Ac2ZnCoO6 (R-3) by HSE06 hybrid DFT -> calculated minimum direct energy gap 2.47 eV, calculated E_g (with SOC) 1.97 eV
VCr2Ru5 (Fmm2) by r2SCAN meta-GGA -> slope of ln(magnetic moment) vs. ln(volume) 1.88, inverse volume compressibility 251 GPa
VAl (Cmmm) by r2SCAN + spin-orbit coupling -> local orbital moment on V for spin quantisation along the c axis -0.014 Bohr magnetons, μ_orb of V (spins ∥ b) -0.011 Bohr magnetons
TaPd5Zn4 (P4/mmm) by r2SCAN meta-GGA -> calculated E_g (with SOC) 0.00 eV
NbSeS (R3m) by HSE06 hybrid DFT -> size of the largest magnetic moment inside any niobium atomic sphere 0.51 Bohr magnetons
Y3Pd4Ge6 (P21/m) by r2SCAN meta-GGA -> mean Bader atomic volume of yttrium 16.1 Å^3, mean Bader atomic volume of palladium 20.7 Å^3, mean Bader atomic volume of germanium 19.2 Å^3
LiVSi2O6 (P21/c) by r2SCAN+U -> electron m* (∥ b) 33 m₀, conduction-band effective mass at 7° from [101] 40 m₀
Zn3GaB6PO12 (R3m) by r2SCAN meta-GGA -> E(VB) − E(VB−1) 0.00 eV